formula & system & method & remark & result \\
\hline
the reaction Ir(acac)(CO)2* + H* → Ir(CO)2* + Hacac* on Al/Ir-terminated IrAl(110) & Hacac: acetylacetone (enol), acac: acetylacetonate & harmonic transition-state theory on RPBE//rev-vdW-DF2 & the saddle is only one stage's, and another may be higher; DFT didn't follow the whole path & 200 °C forward rate constant per site at unit coverages, log10(k/s⁻¹) -8.0; 300 °C forward rate constant per site at unit coverages, log10(k/s⁻¹) -4.5; 400 °C forward rate constant per site at unit coverages, log10(k/s⁻¹) -2.1; log10 k$_b$ (s⁻¹ per site, unit coverages) at 300 °C -0.1 \\
the reaction N(CH3)2* + CH3OH* → HN(CH3)2* + CH3O* on Mo(321) & - & harmonic transition-state theory on RPBE//rev-vdW-DF2 & - & 200 °C forward rate constant per site at unit coverages, log10(k/s⁻¹) 7.9; 300 °C forward rate constant per site at unit coverages, log10(k/s⁻¹) 8.7; 400 °C forward rate constant per site at unit coverages, log10(k/s⁻¹) 9.3; log10 k$_b$ (s⁻¹ per site, unit coverages) at 300 °C 3.6 \\
dissociation of adsorbed Ti(C$_6$H$_6$) into adsorbed Ti and adsorbed C$_6$H$_6$ on the Al-terminated Al$_3$Ti(110) surface & - & harmonic transition-state theory on rev-vdW-DF2 & this method missed its lab check on barriers; the saddle has no imaginary mode on a rigid slab & log10 of the forward rate constant in s⁻¹ at 200 °C -10.9; log10 of the forward rate constant in s⁻¹ at 300 °C -6.6; log10 of the forward rate constant in s⁻¹ at 400 °C -3.5; log10 k$_b$ (s⁻¹ per site, unit coverages) at 300 °C 8.6 \\
breakup of the adsorbed acetylacetonate complex Ni(CH$_3$C(O)CHC(CH$_2$)O)(acac) into the adsorbates Ni(acac) and CH$_3$C(O)CHC(CH$_2$)O on nickel/silicon-terminated NiSi(111) & acac: acetylacetonate & harmonic transition-state theory on r2SCAN+rVV10//rev-vdW-DF2 & the same calculation in rev-vdW-DF2 missed its lab check on barriers; close to its periodic image, so may depend on the cell's size; the surface itself rearranges; the barrier may be too low, as DFT didn't follow the whole path & log10 of the forward rate constant in s⁻¹ at 200 °C 5.9; log10 of the forward rate constant in s⁻¹ at 300 °C 7.1; log10 of the forward rate constant in s⁻¹ at 400 °C 7.9 \\